{"compound": "amorphous SiO2 with 4.1 OH/nm²", "system": "H2 adsorbed on a full inhibitor layer of HCOOH (bound by HCOOH + OH* → CHO2* + H2O; 4.1 per nm²), supercell area 1.45 nm², p_gas = 10 Pa", "method": "transition-state theory on HSE06-D3(BJ)//r2SCAN+rVV10", "remark": "r2SCAN+rVV10 missed its lab check on layers' densities and losses; one patch of a glass that a learned potential made; the slab has a lower form", "log10 of the equilibrium site occupancy (fraction of sites) by the intact molecule at 250 °C, neglecting reactions": -7.3}